{"compound": "Si3Ge (P-4m2) with a substitutional V concentration of 7.5×10²⁰/cm³ (2.08% of Si lattice sites)", "system": "ordered alloy, periodic neutral dopants, site beside 2 Si and 2 Ge, undoped r2SCAN lattice, site symmetry mm2, no SOC", "method": "TASK on r2SCAN geometries", "remark": "not checked against measurements; another form is close in energy, and other methods may prefer it", "mean energy of the majority-spin V d level in the valence band (above the valence band edge) [eV]": -0.64, "bottom of the majority-spin V d level in the valence band (above the valence band edge) [eV]": -1.43, "top of the majority-spin V d level in the valence band (above the valence band edge) [eV]": -0.29, "filling of the majority-spin V d level in the valence band [%]": 100, "share on V of the majority-spin V d level in the valence band [%]": 51}